Task: estimate the r²SCAN result for Ga6NP4As (space group P3m1).
Answer: formation energy -0.38 eV/atom

Q: What does optB88-vdW give for Mg4IrCuSn2 (space group P-6m2) (remark: doubtful: it includes the strain energy of another functional's geometry)?
A: The formation energy is -0.17 eV/atom.

Q: What does OFR2 give for LaNi2Ag3 (space group P6/mmm)?
A: The formation energy is -0.11 eV/atom.

Task: estimate the PET-OMat-S (machine-learned potential) result for Zr3Ir6Fe2Co (space group C2/m).
Answer: formation energy -0.52 eV/atom

Q: What does PET-MAD-S 1.6 (machine-learned potential) give for Cd3PbSn2S6 (space group Pm)?
A: The formation energy is -0.62 eV/atom.

Task: estimate the LDA result for ScAlSn (space group I4/mmm).
Answer: formation energy -0.52 eV/atom

Task: estimate the N12 result for SnGeSi2O8 (space group P2/m).
Answer: formation energy -2.14 eV/atom

Q: What does GGA-PBEsol give for Pt6InAl (space group P4/mmm)?
A: The formation energy is -0.54 eV/atom.

Task: estimate the LDA result for CdP2 (cadmium diphosphide) (space group I4_122).
Answer: formation energy -0.10 eV/atom

Task: estimate the PET-OMAD-S (machine-learned potential) result for Ta3Te (space group Pm-3n).
Answer: formation energy 0.01 eV/atom

Q: What does MS1 give for WAl (space group I41/amd)?
A: The formation energy is -0.05 eV/atom.

Task: estimate the MACE-MPA-0 (machine-learned potential) result for Cd3STe2 (space group C2).
Answer: formation energy -0.40 eV/atom

Q: What does MACE-MPA-0 (machine-learned potential) give for CaCu2GeSi (space group I4mm)?
A: The formation energy is -0.40 eV/atom.

Q: What does PET-OMAD-S (machine-learned potential) give for CaLa (space group P-3m1)?
A: The formation energy is 0.03 eV/atom.

Task: estimate the r²SCAN result for Sn2Bi2S5 (space group Cm).
Answer: formation energy -0.40 eV/atom

Task: estimate the HSE result for Rb2KInI4 (space group P2/m).
Answer: formation energy -1.42 eV/atom